First-principles data

When FeV5 [Cmmm] is calculated with r2SCAN meta-GGA, the avg. spin mag. moment per Fe (own + induced) is 1.03 μ_B.

When Co2Tl3LiCl8 [P-3m1] is calculated with r2SCAN+U+rVV10, the avg. spin mag. moment per Co (own + induced) is 3 μ_B.